ZnBe3Se4 (I-42m), neutral Se vacancy, Se-rich
functional: r2SCAN meta-GGA
formation energy: 4.4 eV

CaY2Ge4O12 (Cmme), neutral vacancy on the O sublattice, O-rich
functional: HSE06 hybrid DFT
formation energy: 3.6 eV